ZnV₂Te₂O₁₀ (space group P-1) was studied in DFT (r2SCAN), where its electron mass (at 17° from [1−1−1]) equals 2.2 m_e, its electron mass (at 17° from [01−1]) equals 4.7 m_e and its electron mass (at 8° from a) equals 14 m_e.